| crystal | symmetry | theory | theoretical bandgap energy [eV] |
|---|---|---|---|
| Ga15PbSnSb15 | Cm | r²SCAN+rVV10 | 0.0 |
| Ti4Sn2C3 | R-3m | DFT-r2SCAN | 0.0 |